r2SCAN+rVV10 predicts that Cs2HfS3 (space group Cmcm) (temperature: 50) has a κL along the highest-κ direction at 50 K (r2SCAN, BTE) of 4.28 W/(m K), a directionally averaged lattice thermal conductivity κl at 50 K for a monoisotopic composition (Peierls–Boltzmann equation, r2SCAN) of 3.49 W/(m K), a Γ_4ph/Γ_total of heat-carrying phonons at 50 K (r2SCAN, BTE) of 4.7 %, a phonon mean free path at 50% cumulative lattice thermal conductivity at 50 K (BTE, r2SCAN) of 114.9 nm, a r2SCAN phonon thermal conductivity in the a direction at 50 K from Boltzmann transport theory of 2.82 W/(m K) and a lattice contribution to the thermal conductivity along b at 50 K (Boltzmann transport, r2SCAN meta-GGA) of 3.33 W/(m K).